formula	space group	functional	average volume per atom [Å³/atom]
trigonal vanadium disulfide	No. 164	rev-vdW-DF2	16.7
Sc3Ti5N8	R-3m	r²SCAN	10.1
LiMgZn12AlGeF32	P1	r2SCAN+rVV10	11.2
orthorhombic GaWN3	No. 67	r²SCAN	17.7